ordered In2Se2.5S0.5 in Cm, #8, +2.4% uniaxial deformation along [010], cell otherwise fixed
functional: HSE06+D3(BJ)
calculated E_g^dir: 1.176 eV
E(ε) − E(0): 4.525 meV atom⁻¹
applied uniaxial stress (σ > 0 for tension): 2.432 GPa

FrGaS2 in C2/c, #15
functional: DFT-HSE06
calculated E_g: 4.0 eV

Co3PtN in Pm-3m, +2% biaxial strain in the (001) plane, other dimensions held
functional: DFT-PBEsol
total magnetic moment per atom: 1.0 μB per atom

VSi4C5 in P3m1, #156
functional: DFT-r2SCAN
volume: 11 Å³/atom

TaNbO2I6 in Cm, #8
functional: MACE-MPA-0+D3(BJ) (machine-learned potential)
formation energy from the elements: -1.4 eV atom⁻¹

MgAg2Sn in P4/mmm, #123
functional: PET-OMAD-S (machine-learned potential)
bulk elastic modulus: 71 GPa

dizirconium silicide in P-62m, #189
functional: DFT-r2SCAN
crystallographic density D_x: 5.875 g/cc
mean nearest-neighbour distance: 2.787 Å
cell parameter a: 7.380 Å
unit cell dimension c: 3.785 Å
average Zr-site bond length (first coordination sphere): 2.990 Å
experimental value: Zr2Si (tetragonal, I4/mcm): density = 5.99 g/cm³ (theoretical density)

SrLaAu2P2 in P-3m1, #164
functional: vdW-DF-cx
electronic DOS in a window of about ±0.2 eV centered on the Fermi energy: 0.362 states/eV per atom

BaNi3 in R-3m, #166, +2% uniaxial deformation along [0001], cell otherwise fixed
functional: DFT-HSE06
softest optical mode frequency at q = 0 (negative if unstable): -181.5 cm^-1

Pd2CuSn in P4/mmm, #123
functional: DFT (LDA)
volume: 15 Å³/atom

W2IrRh in I4/mmm, #139
functional: DFT-PBEsol
bulk elastic modulus: 344 GPa

ZnLi2SiS4 in Pmn2_1, #31
functional: DFT-HSE06
calculated E_g^dir: 4.137 eV